bare (111)-oriented aluminum surface, F atom (bonded to Mo, and to Al of the surface; one of 3 alike) of intact adsorbed MoF6, surface coverage 0.91 nm⁻² / r²SCAN ΔSCF on r²SCAN+rVV10 geometries (remark: its lab check passed, but had no case like this; at best metastable, as a reacted form is lower) / BE(F 1s) relative to the Fermi edge with single-line experimental calibration: 685.31 eV
hydroxyl-covered anatase TiO$_2$(001) with a terminal OH density of 4.7 × 10¹⁴ cm⁻², F atom (bonded to Ti of the surface) of intact adsorbed ClF3, surface coverage 0.78 nm⁻² / HSE06 ΔSCF on r²SCAN+rVV10 geometries (remark: its lab check passed, but had no case like this; the real surface's full reconstruction is left out; partly dissociated, with a bond stretched by over 18%) / F 1s BE (vs. E$_{vac}$ of the adsorbate-free surface, one-point calibration to experiment): 689.77 eV
bare (110) face of InAs, F atom (in F5W; bonded to W; F-W 1.90 Å; one of 4 alike) of the adsorbed product of the step WF6 → WF5* + F*, surface coverage 0.64 nm⁻² / PBEsol ΔSCF on r²SCAN+rVV10 geometries (remark: its lab check passed, but had no case like this; the product may have lower forms; less sure, as electrons probably drifted into a level that the hole pulls down) / F 1s BE (vs. E$_{vac}$ of the adsorbate-free surface, one-point calibration to experiment): 689.89 eV
bare h-La$_2$O$_3$(0001), F atom (bonded to C; one of 5 alike) of intact adsorbed hexafluoroacetylacetone (enol), surface coverage 0.83 nm⁻² / PBEsol ΔSCF on r²SCAN+rVV10 geometries (remark: its lab check passed, but had no case like this; a little less sure, as it converged slowly) / F 1s BE (vs. E$_{vac}$ of the adsorbate-free surface, one-point calibration to experiment): 692.62 eV
Al$_2$O$_3$ on (0001) GaN, added F atom (bonded to 1 Ga at 1.92 Å and 1 Al at 1.97 Å with an angle of 92°; 0.2 Å into the amorphous Al2O3 from the interface at the Ga face (0001) of GaN) at an N vacancy with added 2 F (charge +1; 1.1 Å into the GaN from the interface at the Ga face (0001) of GaN) in a stack / r²SCAN ΔSCF on HSE06 geometries (remark: atoms' shifts narrowly missed their lab check; one small model of the interface; the glass has partly ordered; includes a wider rearrangement of the stack) / F 1s core-level energy below the GaN valence band maximum, with one-point calibration to experiment: 684.73 eV
fluorinated m-HfO$_2$(-111) at a coverage of 18.3 F atoms nm⁻², F atom (bonded to H, and to Hf of the surface; donating an H bond to F) of intact adsorbed HF, surface coverage 0.76 nm⁻² / r²SCAN ΔSCF on r²SCAN+rVV10 geometries (remark: its lab check passed, but had no case like this; the surface is metastable, as it has a lower form; a bond of the surface opens) / F 1s BE (vs. E$_{vac}$ of the adsorbate-free surface, one-point calibration to experiment): 693.69 eV
bare (111)-oriented iridium surface, F atom (in F5W; bonded to W; F-W 1.83 Å; one of 2 alike) of the adsorbed product of the step WF6 → WF5* + F*, surface coverage 0.98 nm⁻² / RPBE ΔSCF on r²SCAN+rVV10 geometries (remark: its lab check passed, but had no case like this; the product may have lower forms) / BE(F 1s) relative to the Fermi edge with single-line experimental calibration: 684.45 eV
β-Si3N4(0001) with 6.0 F and 6.0 NH per nm², surface F atom (bonded to Hf of the adsorbate; accepting 2 H bonds from N; 0.7 Å above the adsorbate-free surface's top heavy atom) beside reacted HfCp2Me2 (split into C11H13FHf (with F from the slab, with no bond to the surface) and CH3 (on Si)), coverage 0.67 per nm² / PBEsol ΔSCF on r²SCAN+rVV10 geometries (remark: its lab check passed, but had no case like this; other products may be lower) / F 1s BE (vs. E$_{vac}$ of the adsorbate-free surface, one-point calibration to experiment): 689.82 eV